First-principles data

We ran hybrid DFT (HSE06) on the F(i)–F(i) pair in 4H-SiC in P63mc, hexagonal (4H polytype, charge -1, spin 1/2, about Cs symmetry, nucleus: Si with 4 C at 1.81 to 1.90 Å, 1.81 Å from the atom with the most spin, mean of 2 alike) (remark: this charge is never the stable one; the isotropic part lacks core polarization) and found that its ²⁹Si isotropic hyperfine coupling constant is 25.3 MHz and its A_dip(²⁹Si) (A∥ = A_iso + 2A_dip) is 0.76 MHz.
We ran hybrid DFT (HSE06) on a Rh(i) center in diamond cubic Si in Fd-3m, cubic (charge 0, spin 1/2, about C2v symmetry, nucleus: Si with 4 Si at 2.35 to 2.36 Å, 4.44 Å from the atom with the most spin, mean of 4 alike) (remark: sensitive to the k-mesh; the isotropic part lacks core polarization) and found that its ²⁹Si isotropic hyperfine coupling constant is -12.7 MHz and its A_dip(²⁹Si) (A∥ = A_iso + 2A_dip) is -1.80 MHz.
We ran r2SCAN on HSE06 geometries on an O(N) center in beta-Si3N4 (charge -2, spin 1/2, on the N site with 3 Si at a mean 1.74 Å, about C1 symmetry, nucleus: Si with 4 N at 1.73 to 1.74 Å, 3.1 Å from the atom with the most spin) (remark: this charge is never the stable one; the isotropic part lacks core polarization) and found that its ²⁹Si isotropic hyperfine coupling constant is -63.0 MHz and its A_dip(²⁹Si) (A∥ = A_iso + 2A_dip) is -3.16 MHz.
We ran hybrid DFT (HSE06) on interstitial C in alpha-quartz SiO2 in P3221 (charge +1, spin 1/2, about C1 symmetry, nucleus: Si with 3 O at 1.58 Å and 1 C at 1.97 Å, 2.69 Å from the atom with the most spin) (remark: a lower, rearranged state exists; the isotropic part lacks core polarization) and found that its ²⁹Si isotropic hyperfine coupling constant is -166 MHz and its A_dip(²⁹Si) (A∥ = A_iso + 2A_dip) is -16.3 MHz.
We ran DD-PBE0 on HSE06 geometries on a Si(i) center in zinc-blende Si0.5Ge0.5 in F-43m, cubic (an ordered alloy, charge +1, spin 1/2, about C1 symmetry, nucleus: Si with 3 Ge at 2.35 to 2.49 Å and 1 Si at 2.41 Å, with the most spin) (remark: this charge is never the stable one; sensitive to the k-mesh; rough, as it's sensitive to the k-mesh; the isotropic part lacks core polarization) and found that its ²⁹Si isotropic hyperfine coupling constant is -72.8 MHz and its A_dip(²⁹Si) (A∥ = A_iso + 2A_dip) is -39.1 MHz.
When the v(N)–Al(Si) pair in sinoite (Si2N2O) (charge -1, spin 1/2, about C1 symmetry, nucleus: Si with 1 O at 1.65 Å and 2 N at 1.74 to 1.77 Å, 2.99 Å from the atom with the most spin) is calculated with DD-PBE0 on HSE06 geometries (remark: the isotropic part lacks core polarization), the ²⁹Si isotropic hyperfine coupling constant is -646 MHz and the A_dip(²⁹Si) (A∥ = A_iso + 2A_dip) is -32.8 MHz.